{"formula": "bare (110) face of molybdenum", "case": "reaction MoO2Cl2 → MoO2Cl* + Cl* at a full inhibitor layer of (diethylamino)trimethylsilane (bound by SiMe3(NEt2) → C4H10N* + SiC3H9*; 1.3 per nm²), less one molecule per cell,, 1.54 nm² cell, gas at 10 Pa", "xc": "transition-state theory on optB88-vdW//r2SCAN+rVV10", "remark": "not checked against measurements; an upper limit; with estimated vibrations", "log10 of the reaction probability per collision (400 °C)": 0.0}
{"formula": "pristine (100) surface of TiN", "case": "reaction Hf(NMe2)4 → C8H23HfN4* + H* (by C-H scission, on the surface's metal atoms; Hf(NMe2)4 = tetrakis(dimethylamido)hafnium) at a full inhibitor layer of butanethiol (bound by BuSH → C4H9S* + ½ H2; 5.6 per nm²), 1.78 nm² cell, gas at 10 Pa", "xc": "transition-state theory on rev-vdW-DF2//r2SCAN+rVV10", "remark": "not checked against measurements; from a constrained structure, not a true saddle; the inhibitors move aside, over an unknown barrier; the reference layer relaxed to a lower form; with estimated vibrations", "log10 of the reaction probability per collision (250 °C)": -61.9}
{"formula": "gas-phase ligand-exchange reaction Si(CH3)4 + Si2H6 → SiH(CH3)3 + CH3SiH2SiH3", "xc": "transition-state theory with Eckart tunneling on ωB97M-V//ωB97X-D3(BJ)", "remark": "not checked against measurements", "log10 of the reaction probability per collision (100 °C, high-pressure limit)": -46.2, "log10 of the reaction probability per collision (200 °C, high-pressure limit)": -37.6, "log10 of the reaction probability per collision (300 °C, high-pressure limit)": -31.9, "log10 of the reaction probability per collision (400 °C, high-pressure limit)": -27.9}
{"formula": "the gas-phase oxidative addition RhCp + CH4 → RhH(CH3)Cp", "xc": "transition-state theory with Eckart tunneling on ωB97M-V//ωB97X-D3(BJ)", "remark": "this method missed its lab check on rates; needs a change of spin, so may be far slower; may be far slower at low pressure", "log10 of the reaction probability per collision (100 °C, singlet path, high-pressure limit)": -5.7, "log10 of the reaction probability per collision (200 °C, singlet path, high-pressure limit)": -5.2, "log10 of the reaction probability per collision (300 °C, singlet path, high-pressure limit)": -4.9, "log10 of the reaction probability per collision (400 °C, singlet path, high-pressure limit)": -4.7}
{"formula": "gas-phase protolysis RhCp(CO)2 + HI → RhI(CO)2 + CpH", "xc": "transition-state theory with Eckart tunneling on ωB97M-V//ωB97X-D3(BJ)", "remark": "this method missed its lab check on rates", "log10 of the reaction probability per collision (100 °C, high-pressure limit)": -17.4, "log10 of the reaction probability per collision (200 °C, high-pressure limit)": -14.7, "log10 of the reaction probability per collision (300 °C, high-pressure limit)": -13.0, "log10 of the reaction probability per collision (400 °C, high-pressure limit)": -11.7}
{"formula": "the gas-phase silylation TaCl5 + Si2Cl6 → Ta(SiCl3)Cl4 + SiCl4", "xc": "transition-state theory with Eckart tunneling on ωB97M-V//ωB97X-D3(BJ)", "remark": "not checked against measurements; a far lower saddle may exist", "log10 of the reaction probability per collision (100 °C, high-pressure limit)": -30.5, "log10 of the reaction probability per collision (200 °C, high-pressure limit)": -25.3, "log10 of the reaction probability per collision (300 °C, high-pressure limit)": -22.0, "log10 of the reaction probability per collision (400 °C, high-pressure limit)": -19.6}
{"formula": "addition reaction MoO2I2 + HCl → MoO(OH)ClI2 in the gas phase", "xc": "transition-state theory with Eckart tunneling on ωB97M-V//ωB97X-D3(BJ)", "remark": "not checked against measurements; part of the path wasn't followed, so the barrier may be higher; may be far slower at low pressure", "log10 of the reaction probability per collision (100 °C, high-pressure limit)": -12.7, "log10 of the reaction probability per collision (200 °C, high-pressure limit)": -11.0, "log10 of the reaction probability per collision (300 °C, high-pressure limit)": -9.8, "log10 of the reaction probability per collision (400 °C, high-pressure limit)": -9.0}
{"formula": "the gas-phase ligand exchange NbCl5 + Si2H6 → NbHCl4 + SiH3SiH2Cl", "xc": "transition-state theory with Eckart tunneling on ωB97M-V//ωB97X-D3(BJ)", "remark": "not checked against measurements", "log10 of the reaction probability per collision (100 °C, high-pressure limit)": -14.4, "log10 of the reaction probability per collision (200 °C, high-pressure limit)": -12.4, "log10 of the reaction probability per collision (300 °C, high-pressure limit)": -11.1, "log10 of the reaction probability per collision (400 °C, high-pressure limit)": -10.2}
{"formula": "hydroxylated m-ZrO2(-111), bridging OH coverage 4.5 nm⁻²", "case": "reaction [C6H5N]H* + MoO2Cl2 → [C6H5N]MoO2Cl* + HCl at a full inhibitor layer of aniline (bound by aniline + OH* → C6H6N* + H2O; 2.3 per nm²), less one molecule per cell,, 1.33 nm² cell, gas at 10 Pa", "xc": "transition-state theory on optB88-vdW//r2SCAN+rVV10", "remark": "not checked against measurements; an upper limit; with estimated vibrations", "log10 of the reaction probability per collision (400 °C)": 0.0}
{"formula": "gas-phase reaction RuCp2 + Si(OH)3(Si(OH)3) → Ru(Si(OH)3)Cp + Si(OH)3(cyclo[CHCHCHCHCH])", "case": "second reactant: a molecular model of an oxygen vacancy, which is an Si-Si bond; surface modeled: silica", "xc": "transition-state theory with Eckart tunneling on ωB97M-V//ωB97X-D3(BJ)", "remark": "not checked against measurements; in ωB97M-V at 300 °C it's limited by the products' separation, so only an upper bound; the new group bends back onto the metal, which a surface may not allow", "log10 of the reaction probability per collision (100 °C, high-pressure limit)": -36.2, "log10 of the reaction probability per collision (200 °C, high-pressure limit)": -28.1, "log10 of the reaction probability per collision (300 °C, high-pressure limit)": -22.9, "log10 of the reaction probability per collision (400 °C, high-pressure limit)": -19.4}
{"formula": "amorphous Ta2O5 with 4.7 OH per nm²", "case": "reaction O-H* + Ru(EtCp)2 → O-Ru(EtCp)* + EtCpH (Ru(EtCp)2 = bis(ethylcyclopentadienyl)ruthenium) at a full inhibitor layer of acetylacetone (enol) (bound by Hacac + OH* → C5H7O2* + H2O; 3.1 per nm²), 1.27 nm² cell, gas at 10 Pa", "xc": "transition-state theory on rev-vdW-DF2//r2SCAN+rVV10", "remark": "not checked against measurements; no saddle was found; one patch of a glass that a learned potential made; the products lie above the transition state; the slab has a lower form; with estimated vibrations", "log10 of the reaction probability per collision (250 °C)": -17.6}
{"formula": "the gas-phase insertion SiF4 + SiH2 → SiH2FSiF3", "xc": "transition-state theory with Eckart tunneling on ωB97M-V//ωB97X-D3(BJ)", "remark": "this method missed its lab check on rates; may be far slower at low pressure", "log10 of the reaction probability per collision (100 °C, high-pressure limit)": -5.7, "log10 of the reaction probability per collision (200 °C, high-pressure limit)": -5.2, "log10 of the reaction probability per collision (300 °C, high-pressure limit)": -4.9, "log10 of the reaction probability per collision (400 °C, high-pressure limit)": -4.7}